Compound	Symmetry	Case	Theory	Remark	net spin within the atom's Voronoi cell [electrons]
ordered Hf0.5Zr0.5O2	No. 7	titanium dopant on a hafnium site neighboring a scandium dopant on a hafnium site, polar orthorhombic phase, Hf and Zr in alternate (001) planes, charge 0, spin 1/2, about C1 symmetry, nucleus: Hf with 7 O at 2.02 to 2.41 Å, 4.68 Å from the atom with the most spin	HSE	a lower, rearranged state exists	0.001